First-principles data

crystal & space group & method & result \\
\hline
Al2ZrTi & P4mm & PET-OMAD-S (machine-learned potential) & elastic stiffness c44 59.93 GPa; ν_VRH 0.360; longitudinal sound speed in the polycrystalline material 5.521 km/s; transverse acoustic velocity vT in polycrystalline form 2.581 km/s; Debye temperature derived from elastic moduli 332.3 K \\
RhPt2Al2 & P-3m1 & SevenNet-l3i5 (machine-learned potential) & elastic stiffness c44 33.89 GPa; ν_VRH 0.390; longitudinal sound speed in the polycrystalline material 4.621 km/s; transverse acoustic velocity vT in polycrystalline form 1.959 km/s; Debye temperature derived from elastic moduli 263.8 K \\
Sr3PBr3 & Pm-3m & HSE06 & elastic stiffness c44 15.03 GPa; ν_VRH 0.237; longitudinal sound speed in the polycrystalline material 4.056 km/s; transverse acoustic velocity vT in polycrystalline form 2.382 km/s; Debye temperature derived from elastic moduli 242.4 K \\
AlAsSiS & P3m1 & PET-MAD-S 1.6+D3(BJ) (machine-learned potential) & elastic stiffness c44 11.06 GPa; ν_VRH 0.243 \\
Rh2ZnAl & P4/mmm & MACE-MPA-0 (machine-learned potential) & elastic stiffness c44 106.0 GPa; ν_VRH 0.272; longitudinal sound speed in the polycrystalline material 5.719 km/s; transverse acoustic velocity vT in polycrystalline form 3.200 km/s; Debye temperature derived from elastic moduli 443.6 K \\
Ti4ZrC4 & I4/m & MACE-MPA-0 (machine-learned potential) & elastic stiffness c44 134.2 GPa; ν_VRH 0.229; longitudinal sound speed in the polycrystalline material 8.876 km/s; transverse acoustic velocity vT in polycrystalline form 5.264 km/s; Debye temperature derived from elastic moduli 760.8 K \\
Ag4Pt2GaSi & P-6m2 & PET-OMAD-S (machine-learned potential) & elastic stiffness c44 43.58 GPa; ν_VRH 0.388; longitudinal sound speed in the polycrystalline material 3.889 km/s; transverse acoustic velocity vT in polycrystalline form 1.665 km/s; Debye temperature derived from elastic moduli 218.9 K \\
GaInS2 & R3m & PBEsol & elastic stiffness c44 27.36 GPa; ν_VRH 0.286; longitudinal sound speed in the polycrystalline material 4.318 km/s; transverse acoustic velocity vT in polycrystalline form 2.364 km/s; Debye temperature derived from elastic moduli 289.4 K \\
chalcopyrite ZnGeSb2 & I-42d & LDA & elastic stiffness c44 39.29 GPa; ν_VRH 0.264; longitudinal sound speed in the polycrystalline material 4.085 km/s; transverse acoustic velocity vT in polycrystalline form 2.312 km/s; Debye temperature derived from elastic moduli 254.1 K \\
AlB4P3As2 & R3m & SG4 & elastic stiffness c44 59.70 GPa; ν_VRH 0.237; estimated Vickers hardness (empirical correlation) 12.49 GPa; longitudinal sound speed in the polycrystalline material 7.988 km/s; transverse acoustic velocity vT in polycrystalline form 4.687 km/s; Debye temperature derived from elastic moduli 645.0 K \\
ScIn2AlN4 & R-3m & PET-OMAD-S (machine-learned potential) & elastic stiffness c44 94.99 GPa; ν_VRH 0.270; longitudinal sound speed in the polycrystalline material 7.185 km/s; transverse acoustic velocity vT in polycrystalline form 4.034 km/s; Debye temperature derived from elastic moduli 598.5 K \\
MgCdZn3Se5 & R3m & PET-OMat-S+D3(BJ) (machine-learned potential) & elastic stiffness c44 15.94 GPa; ν_VRH 0.341; longitudinal sound speed in the polycrystalline material 4.090 km/s; transverse acoustic velocity vT in polycrystalline form 2.010 km/s; Debye temperature derived from elastic moduli 231.6 K \\
Ba2ZrS2Te2 & I4/mmm & PET-OMat-S (machine-learned potential) & elastic stiffness c44 11.29 GPa; ν_VRH 0.289; longitudinal sound speed in the polycrystalline material 3.744 km/s; transverse acoustic velocity vT in polycrystalline form 2.040 km/s; Debye temperature derived from elastic moduli 212.9 K \\
Co3PtN & Pm-3m & PBEsol & elastic stiffness c44 100.3 GPa; largest single-site spin moment (m_max) 1.484 μB; ν_VRH 0.309; longitudinal sound speed in the polycrystalline material 5.885 km/s; transverse acoustic velocity vT in polycrystalline form 3.093 km/s; Debye temperature derived from elastic moduli 469.7 K \\
In2MnZnF6 & Fm-3m & LDA+U & elastic stiffness c44 17.63 GPa; ν_VRH 0.374; longitudinal sound speed in the polycrystalline material 4.678 km/s; transverse acoustic velocity vT in polycrystalline form 2.098 km/s; Debye temperature derived from elastic moduli 294.2 K \\
Sr3BaS4 & Pm-3m & PBEsol & elastic stiffness c44 23.39 GPa; ν_VRH 0.244; longitudinal sound speed in the polycrystalline material 4.885 km/s; transverse acoustic velocity vT in polycrystalline form 2.844 km/s; Debye temperature derived from elastic moduli 309.2 K \\